{"formula": "planar-constrained hexagonal h-Al0.67Sc0.33N with 8.33% of the cations replaced by B", "case": "epitaxially strained to the (0001) plane of the wurtzite phase at +3% biaxial strain, single Al28Sc16B4N48 SQS", "xc": "LDA", "remark": "the same calculation in HSE06 missed its lab check", "calculated VBM–CBM gap (counting any defect levels) [eV]": 1.24}
{"formula": "monoclinic polymorph of ZrO2 (space group P21/c)", "case": "εxx = εyy = -1% referred to the polar phase's (011) plane, this phase's own lowest-energy orientation", "xc": "HSE06 on r²SCAN+rVV10 geometries", "remark": "not checked against measurements", "calculated VBM–CBM gap [eV]": 5.51}
{"formula": "vacancy-containing HfO2, antipolar o-phase (Pbca), 1.56% of O lattice sites unoccupied without compensation", "case": "in-plane lattice fixed to that of the (001)-oriented polar phase under -2% biaxial strain, own lowest-energy orientation, Hf32O63 supercell", "xc": "HSE06 on r²SCAN+rVV10 geometries", "remark": "not checked against measurements", "calculated VBM–CBM gap (counting any defect levels) [eV]": 2.74}
{"formula": "ZrO2 in the tetragonal P42/nmc structure with Ca replacing 3.12% of the cations, charge-balanced by vacancies on 1.56% of the O sites", "case": "film constrained in plane to the (111) net of the polar phase, biaxially strained by +2%, own lowest-energy orientation, alloy modeled by one Zr31CaO63 SQS", "xc": "HSE06 on r²SCAN+rVV10 geometries", "remark": "not checked against measurements; the tetragonal cell is distorted, and is tetragonal only on average", "calculated VBM–CBM gap (counting any defect levels) [eV]": 5.45}